With PBEsol on HSE06 geometries, we obtain for the vacancy-aluminum pair (Vac_O–Al_Y) in C-type Y2O3 (charge -1, spin 1/2, on the Y site with 6 O at a mean 2.28 Å, about C1 symmetry, nucleus: Y with 5 O at 2.24 to 2.36 Å, with the most spin) (remark: hardly checked against measurements for such a metal; the orbital term is left out, and may be large; the isotropic part lacks core polarization) an A_iso(⁸⁹Y) of -13.8 MHz and a ⁸⁹Y uniaxial hyperfine constant (A∥ − a_iso)/2 of -3.98 MHz.